{"compound": "AuGaTe3", "space_group": "P-1, #2", "system": "(110)-oriented surface, slab thickness = 13.3 Å", "method": "DFT (PBEsol)", "remark": "doubtful", "work function [eV]": 5.1}
{"compound": "Pu2Rh2In", "space_group": "P4/mbm", "system": "(100) surface, 3.7 Å film", "method": "DFT (r2SCAN)", "work function [eV]": 3.0}